Computed values

## tetragonal CaInAs(100) slab (No. 129), 12.5 Å film
HSE06 results
average DOS within approximately ±0.2 eV of the Fermi level: 0.249 states/eV per atom

## YbRu2Si2, thin film exposing the (100) face, about 8 Å thick, with Au for the outermost Ru
r²SCAN results
average DOS within approximately ±0.2 eV of the Fermi level: 0.481 states/eV per atom

## orthorhombic Nb2WRuO8(010) slab (No. 65), 10.3 Å film
r²SCAN+rVV10 results
average DOS within approximately ±0.2 eV of the Fermi level: 0.521 states/eV per atom

## rhombohedral Ti2CSb(11-20) slab (No. 166), 4.8 Å film
LDA (VWN) results
average DOS within approximately ±0.2 eV of the Fermi level: 0.903 states/eV per atom

## rhombohedral Sc2InSe (No. 166)
r²SCAN+SOC results
average DOS within approximately ±0.2 eV of the Fermi level: 0.532 states/eV per atom
mean carrier speed at the Fermi energy: 4.040 10⁵ m/s

## Ir2PdGa3 (P4/mmm)
HISS results
average DOS within approximately ±0.2 eV of the Fermi level: 0.160 states/eV per atom

## Fe3Al (triiron aluminide), thin film exposing the (10-10) face, about 9 Å thick ({10-10} on the underlying hexagonal axes), with Ru for the outermost Fe
PBEsol results
average DOS within approximately ±0.2 eV of the Fermi level: 0.904 states/eV per atom
spin polarisation near the Fermi level: 6.19 %
largest local magnetic moment (spin contribution): 2.037 μ_B

## B2 GdCu(110) slab, 14.6 Å film
HSEsol results
average DOS within approximately ±0.2 eV of the Fermi level: 0.574 states/eV per atom
spin polarisation near the Fermi level: 8.02 %
largest local magnetic moment (spin contribution): 7.269 μ_B

## hexagonal ordered Ba0.75Sr0.25 (No. 187)
HSEsol results
average DOS within approximately ±0.2 eV of the Fermi level: 1.257 states/eV per atom
mean carrier speed at the Fermi energy: 2.323 10⁵ m/s

## HfZrNb2Si2 (I4mm)
r²SCAN results
average DOS within approximately ±0.2 eV of the Fermi level: 0.448 states/eV per atom

## ScAlGe (C2/m), (100) surface, 16.4 Å film
r²SCAN results
average DOS within approximately ±0.2 eV of the Fermi level: 0.458 states/eV per atom

## FePt2Ni8, thin film exposing the (100) face, about 12 Å thick (on the ordered crystal's own axes), with Mn for the outermost Pt
r²SCAN results
average DOS within approximately ±0.2 eV of the Fermi level: 0.905 states/eV per atom
spin polarisation near the Fermi level: -63.38 %
largest local magnetic moment (spin contribution): 4.061 μ_B

## hexagonal Pt2Te(11-20) slab (No. 194), 7.8 Å film
r²SCAN+SOC results
average DOS within approximately ±0.2 eV of the Fermi level: 0.500 states/eV per atom

## tetragonal Zr2Rh2In(100) slab (No. 127), 7.5 Å film
r²SCAN results
average DOS within approximately ±0.2 eV of the Fermi level: 0.597 states/eV per atom

## monoclinic Pt4Cu3Al(100) slab (No. 12), 9.9 Å film
r²SCAN+SOC results
average DOS within approximately ±0.2 eV of the Fermi level: 0.376 states/eV per atom

## NbNiGe (I4/mmm), (001) surface, 12.9 Å film
PBEsol results
average DOS within approximately ±0.2 eV of the Fermi level: 0.822 states/eV per atom